Calculated properties

(111) twin interface in beta-Ga2O3 by DFT (r2SCAN) (remark: from thin grains and few k-points, so it can be tenths of an eV off; the two grains' band edges are offset, which narrows the gap) → highest occupied level minus bulk valence band maximum -0.03 eV, lowest unoccupied level relative to the bulk conduction band minimum -0.14 eV
TiO2 with a rutile-type crystal structure, (111) film strained to 25% of the lattice mismatch with MoO2, space group C2/c, ideal rutile axes with a ≤ b by r2SCAN+rVV10 (remark: this method missed its lab check; r2SCAN+rVV10 missed a lab check of how strain shifts anatase's soft mode; undoped rutile TiO2 comes out much too soft) → soft-mode frequency (E ∥ a) 95 cm-1, soft-mode frequency (E ∥ b) 95 cm-1, ω_soft (E ∥ c) 83 cm-1, soft-mode share of the a-axis lattice permittivity 0.25, soft-mode dielectric strength normalised to the sum over all polar phonons (E ∥ b) 0.25, proportion of the ionic dielectric response along c arising from the soft phonon 0.33
gas-phase dissociative ionization e⁻ + Mo(EtCp)2H → Mo(EtCp)2 + H⁺ + 2 e⁻ by B2GP-PLYP-D3(BJ)//ωB97X-D3(BJ) (remark: not checked against measurements) → 0 K thermochemical threshold energy 16.30 eV
a-In-Zn-O (cation ratio In:Zn = 5:1), O atom (bonded to 2 In and 2 Zn; 3.30 Å from the defect) at an O vacancy holding one H (charge +1; as H on metal; the missing O was bonded to 4 In and 1 Zn; nearest metals Zn at 1.9 Å, In at 2.4 Å, In at 2.6 Å, In at 2.8 Å and In at 2.8 Å) by LAK on r2SCAN geometries (remark: such values missed their lab check; a learned potential made the glass) → ¹⁷O C_Q -1.92 MHz
the aqueous cleavage of the In-O bond of In(OH)2(H2O)-OIn(OH)2(H2O) (a cluster model of In2O3) by F⁻, 3 further explicit waters, etchant at 1 mol/L, a path on which the metal first binds the new group by ωB97M-V/C-PCM//B3LYP-D4 (remark: this method missed its lab check; includes the metal's uptake of water; the metal may hold too few waters; forms with a further bridge, which can be much lower, were left out) → reactant-complex free energy at 25 °C, referenced to the free reactants -41.7 kJ/mol, ΔG‡(TS1) vs. separated reactants (In–F formation, 25 °C) -18.2 kJ/mol, G_rel of the intermediate after coordination of a new non-water ligand to the metal and before bond cleavage (25 °C, reference: separated reactants) -62.5 kJ/mol, relative free energy of TS2 at 25 °C (In-O cleavage, separated reactants taken as zero) -35.0 kJ/mol, free energy of the product complex with respect to the isolated reactants at 25 °C -39.5 kJ/mol
RhSi (rhodium silicide) (space group Pnma, no. 62), V_Si by PBEsol + defect scattering theory (remark: not checked against measurements; only the initial slope, as a whole at.% may add far less) → average residual resistivity per at.% over crystal directions, dilute limit 287 μΩ cm per at.%
manganese–antimony neutral-atom pair in isolation, energies in the center-of-mass system, collision at zero impact parameter, lowest state found by scalar-relativistic r2SCAN (remark: not checked against measurements) → distance of closest approach r_0 at E = 1 eV 1.962 Å, distance of closest approach r_0 at E = 3 eV 1.850 Å, distance of closest approach r_0 at E = 10 eV 1.645 Å, distance of closest approach r_0 at E = 30 eV 1.399 Å, distance of closest approach r_0 at E = 100 eV 1.117 Å, distance of closest approach r_0 at E = 300 eV 0.858 Å
slab model of the orthorhombic Pca21 ZrO2 (011) surface (free-standing, 8 cation layers), polar c axis, in-plane lattice parameters relaxed, as-cut surface areas, clean surfaces, faces labeled by the as-cut polarization by r2SCAN on r2SCAN+rVV10 geometries (remark: not checked against measurements) → polymorph energy of the bulk from which the slab was cut, measured from the monoclinic (P21/c) bulk 50.0 meV per cation
wurtzite ZnO with S on 4.17% of the anion sites, stress-free, Zn48O46S2 cell by DFT (r2SCAN) (remark: not checked against measurements) → open-circuit longitudinal sound velocity along the c axis 6.46 km/s
fluorine adatom on amorphous Ta2O5 with a surface OH density of 4.7 per nm², 0.79 adsorbates per nm² by RPBE-D3//r2SCAN+rVV10 (remark: not checked against measurements; one small patch, and a learned potential made the glass; the surface is metastable, as it has a lower form) → binding energy to the surface (negative if bound) -2.51 eV, adsorption energy referenced to half a gas-phase F2 molecule -1.53 eV
bare TiN(100), reaction [C6H13S]* + MoO2Cl2 → Cl* + [C6H13S]MoO2Cl at a full inhibitor layer of hexanethiol (bound by HexSH → C6H13S* + ½ H2; 5.6 per nm²), 1.78 nm² cell, gas at 10 Pa by transition-state theory on optB88-vdW//r2SCAN+rVV10 (remark: not checked against measurements; from a constrained structure, not a true saddle; the top may be a constrained point on the way into the layer; with estimated vibrations) → lg of the reactive collision probability at the surface at 400 °C -18.3
reaction dmap* + H2O* → Hdmap* + OH* on Cu(111), Hdmap: 1-dimethylamino-2-propanol, dmap: 1-dimethylamino-2-propoxide by optB88-vdW//rev-vdW-DF2 (remark: not checked against measurements) → Δ_rE for separately adsorbed species 0.29 eV
In-Ga-Zn oxide (amorphous, 3:1:2 metal atomic ratio), Zn atom (bonded to 4 O at 1.96 to 2.08 Å), pristine structure from quench run 3 by HSE06 on r2SCAN geometries (remark: such values missed their lab check; a learned potential made the glass) → ⁶⁷Zn quadrupolar coupling constant C_Q 16.9 MHz
gas-phase dissociative ionization e⁻ + ZrCp(OH) → ZrCp + OH⁺ + 2 e⁻ by ωB97M-V//ωB97X-D3(BJ) (remark: not checked against measurements; a ground state's spin is unsure) → 0 K thermochemical threshold energy 18.65 eV
ClF3 adsorbed on Si(100)-(2×1), with one H on each dimer atom, coverage 0.85 per nm², intact by r2SCAN+rVV10 (remark: not checked against measurements; at best metastable, as a reacted form is lower in r2SCAN+rVV10) → binding energy to the surface (negative if bound) -0.44 eV
amorphous HfO2 with 6.7 OH per nm², reaction O-H* + SiPh(OMe)3 → O-SiPh(OMe)2* + MeOH (SiPh(OMe)3 = trimethoxy(phenyl)silane), 1.19 nm² cell, gas at 10 Pa by transition-state theory on ωB97M-V//r2SCAN+rVV10 (remark: not checked against measurements; one patch of a glass that a learned potential made) → Arrhenius-form activation energy for release of the gaseous product from the surface at 250 °C 0.54 eV, base-10 logarithm of the product desorption rate constant in s⁻¹ at 250 °C 11.2